DFT results

We ran r²SCAN on an O atom (bonded to 1 In and 2 Ga; 2.98 Å from the defect) at interstitial H (charge +1; as a hydroxyl; nearest metals Ga at 2.6 Å, Zn at 2.6 Å, In at 2.7 Å, In at 2.7 Å and In at 2.7 Å) in a-In–Ga–Zn–O with cation ratio In:Ga:Zn = 2:3:1 (remark: not checked against measurements; a learned potential made the glass; the structure isn't a minimum in HSE06; includes a lasting rearrangement of the glass; without the cell's charged background, about 0.2 eV higher per unit of positive charge; with the core hole its sign may differ) and found that its initial-state chemical shift of the O 1s binding energy from its mean in the defect-free film is 0.50 eV and its initial-state O 1s core-level binding energy shift relative to the same atom in the defect-free structure is -0.07 eV.
When an O atom (bonded to 3 Ga; 2.60 Å from the defect) at interstitial H (charge -1; as a hydroxyl; nearest metals Ga at 2.4 Å, Ga at 2.6 Å, In at 2.7 Å, Ga at 2.9 Å and In at 2.9 Å) in amorphous ternary oxide containing indium and gallium in a mole ratio of 1 to 2 is calculated with r²SCAN (remark: not checked against measurements; a learned potential made the glass; metals trap two of the electrons, and in HSE06 such forms are almost never as stable as charge +1; includes a lasting rearrangement of the glass; without the cell's charged background, about 0.2 eV higher per unit of positive charge; with the core hole its sign may differ), the initial-state chemical shift of the O 1s binding energy from its mean in the defect-free film is 0.45 eV and the initial-state O 1s core-level binding energy shift relative to the same atom in the defect-free structure is -0.14 eV.
When an O atom (bonded to 1 In and 2 Ga; 2.60 Å from the defect) at an O vacancy with one H 2.8 Å away (charge -1; as H on metal; the missing O was bonded to 3 In and 1 Ga; the metals nearest to the vacant site are Ga at 1.4 Å, In at 2.0 Å, In at 2.5 Å, In at 3.6 Å and Ga at 3.9 Å) in amorphous In-Ga-Zn oxide (In:Ga:Zn = 3:1:1) is calculated with r²SCAN (remark: not checked against measurements; a learned potential made the glass; metals trap two of the electrons, and in HSE06 such forms are almost never as stable as charge +1; without the cell's charged background, about 0.2 eV higher per unit of positive charge; with the core hole its sign may differ), the initial-state chemical shift of the O 1s binding energy from its mean in the defect-free film is 0.48 eV and the initial-state O 1s core-level binding energy shift relative to the same atom in the defect-free structure is -0.04 eV.
When an O atom (bonded to 2 In and 2 Ga; 3.95 Å from the defect) at an O vacancy (charge 0; the missing O was bonded to 3 In; nearest metals In at 1.7 Å, In at 2.0 Å, In at 2.2 Å, In at 3.2 Å and In at 3.3 Å) in amorphous ternary oxide containing indium and gallium in a mole ratio of 2 to 1 is calculated with r²SCAN (remark: not checked against measurements; a learned potential made the glass; with the core hole its sign may differ), the initial-state chemical shift of the O 1s binding energy from its mean in the defect-free film is 0.42 eV and the initial-state O 1s core-level binding energy shift relative to the same atom in the defect-free structure is 0.16 eV.
We ran r²SCAN on an O atom (bonded to 2 In and 2 Zn; 2.80 Å from the defect) at interstitial H (charge -1; as a hydroxyl; nearest metals In at 2.5 Å, In at 2.5 Å, Zn at 2.5 Å, In at 2.6 Å and In at 2.7 Å) in a-In–Ga–Zn–O with cation ratio In:Ga:Zn = 5:1:3 (remark: not checked against measurements; a learned potential made the glass; it may ionize in a larger cell; metals trap two of the electrons, and in HSE06 such forms are almost never as stable as charge +1; includes a lasting rearrangement of the glass; without the cell's charged background, about 0.2 eV higher per unit of positive charge; with the core hole its sign may differ) and found that its initial-state chemical shift of the O 1s binding energy from its mean in the defect-free film is -0.19 eV and its initial-state O 1s core-level binding energy shift relative to the same atom in the defect-free structure is -0.10 eV.
We ran r²SCAN on an O atom (neighbours In at 2.07 Å (which has 5 O), In at 2.07 Å (6 O), In at 2.26 Å (6 O), In at 2.48 Å (6 O); 2.74 Å from the defect) at an O vacancy (charge +2; the missing O was bonded to 1 In and 2 Zn; nearest metals In at 2.2 Å, Zn at 2.3 Å, Zn at 2.5 Å, In at 3.2 Å and In at 3.7 Å) in amorphous ternary oxide containing indium and zinc in a mole ratio of 5 to 1 (remark: not checked against measurements; a learned potential made the glass; without the cell's charged background, about 0.2 eV higher per unit of positive charge; with the core hole its sign may differ) and found that its initial-state chemical shift of the O 1s binding energy from its mean in the defect-free film is 0.33 eV and its initial-state O 1s core-level binding energy shift relative to the same atom in the defect-free structure is 0.47 eV.
We ran r²SCAN on an O atom (bonded to 3 In and 1 Zn; 3.19 Å from the defect) at interstitial H (charge -1; as a hydroxyl; nearest metals Zn at 2.1 Å, Zn at 2.4 Å, In at 2.7 Å, In at 2.8 Å and In at 2.9 Å) in amorphous ternary oxide containing indium and zinc in a mole ratio of 2 to 1 (remark: not checked against measurements; a learned potential made the glass; it may ionize in a larger cell; metals trap two of the electrons, and in HSE06 such forms are almost never as stable as charge +1; without the cell's charged background, about 0.2 eV higher per unit of positive charge; with the core hole its sign may differ) and found that its initial-state chemical shift of the O 1s binding energy from its mean in the defect-free film is -0.05 eV and its initial-state O 1s core-level binding energy shift relative to the same atom in the defect-free structure is 0.05 eV.
When an O atom (bonded to 1 In and 3 Zn; 2.63 Å from the defect) at an O vacancy holding one H (charge +1; as H on metal; the missing O was bonded to 3 In and 1 Zn; nearest metals In at 2.0 Å, In at 2.1 Å, Zn at 2.5 Å, In at 2.6 Å and Zn at 3.2 Å) in amorphous In-Ga-Zn oxide (In:Ga:Zn = 2:1:3) is calculated with r²SCAN (remark: not checked against measurements; a learned potential made the glass; without the cell's charged background, about 0.2 eV higher per unit of positive charge; with the core hole its sign may differ), the initial-state chemical shift of the O 1s binding energy from its mean in the defect-free film is 0.85 eV and the initial-state O 1s core-level binding energy shift relative to the same atom in the defect-free structure is 0.38 eV.